{"compound": "C15 CaPt2", "space_group": "Fd-3m", "system": "(111) surface", "method": "r²SCAN+rVV10", "specific surface energy [J m⁻²]": 1.66}
{"compound": "La3Ru8B6", "space_group": "Fmmm", "system": "(111) surface", "method": "DFT-PBEsol", "specific surface energy [J m⁻²]": 2.09}
{"compound": "Fe3Ni4Ga", "space_group": "I4/mmm", "system": "(112) surface", "method": "DFT-r2SCAN", "specific surface energy [J m⁻²]": 2.25}
{"compound": "Pr2HoSi2", "space_group": "P4/mbm", "system": "(102) surface", "method": "DFT-r2SCAN", "specific surface energy [J m⁻²]": 1.34}
{"compound": "TiNb5C4", "space_group": "C2/m", "system": "(11-1) surface", "method": "DFT-r2SCAN", "specific surface energy [J m⁻²]": 2.65}
{"compound": "LiBiSi2O6", "space_group": "C2/c", "system": "(11-1) surface", "method": "DFT-r2SCAN", "specific surface energy [J m⁻²]": 0.71}
{"compound": "SnIrSe", "space_group": "Pbca", "system": "(101) surface", "method": "DFT-r2SCAN", "specific surface energy [J m⁻²]": 1.16}
{"compound": "CsYZnTe3", "space_group": "Cmcm", "system": "(010) surface", "method": "r²SCAN+rVV10", "specific surface energy [J m⁻²]": 0.31}
{"compound": "MgHg2Se2S", "space_group": "Cmc2_1", "system": "(310) surface", "method": "r²SCAN+rVV10", "specific surface energy [J m⁻²]": 0.37}
{"compound": "Y2Ag2Zn", "space_group": "Immm", "system": "(011) surface", "method": "DFT-r2SCAN", "specific surface energy [J m⁻²]": 1.04}
{"compound": "Pt4Ag", "space_group": "I4/m", "system": "(231) surface", "method": "DFT-r2SCAN", "specific surface energy [J m⁻²]": 1.65}
{"compound": "Cu16Cd7CrSn8Te16S16", "space_group": "Fmm2", "system": "(111) surface", "method": "r²SCAN+rVV10", "specific surface energy [J m⁻²]": 0.54}
{"compound": "Sc6SeS5", "space_group": "C2/m", "system": "(131) surface", "method": "DFT-r2SCAN", "specific surface energy [J m⁻²]": 0.62}
{"compound": "WRu3", "space_group": "Pm-3m", "system": "(111) surface", "method": "DFT-r2SCAN", "specific surface energy [J m⁻²]": 2.62}
{"compound": "MgCd4Te5", "space_group": "I-4m2", "system": "(100) surface", "method": "DFT-r2SCAN", "specific surface energy [J m⁻²]": 0.29}
{"compound": "HgBeTe2", "space_group": "I-42d", "system": "(102) surface", "method": "r²SCAN+rVV10", "specific surface energy [J m⁻²]": 0.39}
{"compound": "ScSiTe3", "space_group": "P-31m", "system": "(0001) surface", "method": "r²SCAN+rVV10", "specific surface energy [J m⁻²]": 0.14}
{"compound": "InGaN2", "space_group": "Pna21", "system": "(320) surface", "method": "DFT-r2SCAN", "specific surface energy [J m⁻²]": 1.68}
{"compound": "Sr3HgO", "space_group": "Pm-3m", "system": "(310) surface", "method": "r²SCAN+rVV10", "specific surface energy [J m⁻²]": 0.70}
{"compound": "Sr3Nb2O7", "space_group": "I4/mmm", "system": "(100) surface", "method": "DFT-r2SCAN", "specific surface energy [J m⁻²]": 1.17}
{"compound": "Y4RhAg", "space_group": "F-43m", "system": "(100) surface", "method": "r²SCAN+rVV10", "specific surface energy [J m⁻²]": 1.32}
{"compound": "Cd5TeS4", "space_group": "I-4", "system": "(312) surface", "method": "DFT-r2SCAN", "specific surface energy [J m⁻²]": 0.41}
{"compound": "TiVO4", "space_group": "C222_1", "system": "(110) surface", "method": "DFT-r2SCAN", "specific surface energy [J m⁻²]": 0.90}
{"compound": "La4Pb3", "space_group": "I-43d", "system": "(100) surface", "method": "r²SCAN+rVV10", "specific surface energy [J m⁻²]": 1.03}
{"compound": "ordered Hf0.75Zr0.25O2", "space_group": "P-4m2", "system": "(112) surface", "method": "DFT-r2SCAN", "specific surface energy [J m⁻²]": 1.40}
{"compound": "Ca8Ti7SiO24", "space_group": "I4/m", "system": "(110) surface", "method": "DFT-r2SCAN", "specific surface energy [J m⁻²]": 1.16}
{"compound": "Zr3Pd4", "space_group": "R-3", "system": "(41-50) surface", "method": "r²SCAN+rVV10", "specific surface energy [J m⁻²]": 1.99}
{"compound": "In3PTe3", "space_group": "Cm", "system": "(001) surface", "method": "DFT-r2SCAN", "specific surface energy [J m⁻²]": 0.39}
{"compound": "Na2ZnGeO4", "space_group": "Pc", "system": "(011) surface", "method": "DFT-r2SCAN", "remark": "may be polar", "specific surface energy [J m⁻²]": 0.78}
{"compound": "YMnAl", "space_group": "Imma", "system": "(001) surface", "method": "DFT-r2SCAN", "specific surface energy [J m⁻²]": 1.49}
{"compound": "CaB2C6", "space_group": "P6/mmm", "system": "(0001) surface", "method": "DFT-r2SCAN", "specific surface energy [J m⁻²]": 0.84}
{"compound": "La6GaSi2", "space_group": "Immm", "system": "(110) surface", "method": "r²SCAN+rVV10", "specific surface energy [J m⁻²]": 1.01}